Simulation summary

- BSG dielectric containing four boron atoms per 15 silicon atoms (represented by Si30B8O72), one NH3 molecule, most stable site in a single supercell, center 2.13 Å from the nearest unperturbed host atom, shortest guest–host distance d(N–B) = 1.66 Å, static: r²SCAN+rVV10 (remark: the glass is a bond-switching model) q_Bader(molecule) 0.09 e, internuclear distance of the longest bond in the molecule 1.025 Å, maximum displacement magnitude among the glass matrix atoms 0.41 Å, strain energy of the glass network 1.30 eV
- the reaction RhCl(CO)* → RhCl* + CO* on Al/Rh-terminated RhAl(110) precovered with 4.0 Cl per nm², 1.01 nm² cell: harmonic transition-state theory on r²SCAN+rVV10//rev-vdW-DF2 (remark: the same calculation in rev-vdW-DF2 missed its lab check on clean surfaces' barriers; the barrier may be too high, as the path starts above the reactants' lowest state) log10 k_b (s⁻¹ per site, unit coverages) at 300 °C 9.3
- dissociation of adsorbed Ni(CH2CHCH2)2 into adsorbed Ni(CH2CHCH2)(CH2CHCH) and H on CH2CHCH2-precovered Al/Ni-terminated NiAl(110) (2.1 CH2CHCH2/nm²), surface cell area 0.94 nm²: RPBE//rev-vdW-DF2 (remark: it binds differently on the clean surface) ΔE_TS relative to the clean surface (gas-phase reference for both) 0.29 eV
- zinc-blende aluminium arsenide [F-43m, No. 216], (C_As + H_i) complex, charge -2, C2v symmetry, atom: the defect's H, with 2 Al as neighbours: r2SCAN meta-GGA largest eigenvalue of the on-site force-constant matrix (all other atoms held fixed) 6.07 eV/Å², on-site IFC (intermediate axis, other atoms fixed) 5.50 eV/Å², self-force constant along the softest principal axis with the rest of the lattice frozen 2.33 eV/Å², E_ZP(H) − E_ZP(D) in the harmonic approximation 59 meV